Computed values

We ran DD-r2SCAN on tungsten replacing hafnium in monoclinic HfO2 [P2_1/c] (μ_tot(q = +2) = 0 μB, μ_tot(q = +1) = 1 μB) (remark: the host also self-traps holes; such values missed their lab check) and found that its vertical optical emission energy, defect to valence band, charge +1 before capture is 2.19 eV and its Franck-Condon photoionization energy for hole release from charge +2 is 4.11 eV.